[Boltzmann equation in PET-MAD, on a structure that the potential relaxed and DFT didn't] Zn2W3O8 (P63mc), temperature: 300, grain: 50: mean lattice thermal conductivity in grains of 50 nm at 300 K by the Boltzmann equation in a learned potential = 4.71 W/(m K)
[Boltzmann equation in PET-MAD, on a structure that the potential relaxed and DFT didn't] BaCu2O2 (I41/amd), temperature: 300, grain: 50: mean lattice thermal conductivity in grains of 50 nm at 300 K by the Boltzmann equation in a learned potential = 1.82 W/(m K)